First-principles data

α-quartz germanium oxide [No. 152], P–Y defect pair (P_Ge–Y_Ge), charge 0, C1 symmetry, local vibrational mode: the 6th highest of 9, in a phonon gap / r2SCAN meta-GGA / angle of the mode eigenvector to the crystallographic c axis at the defect's phosphorus atom 35 deg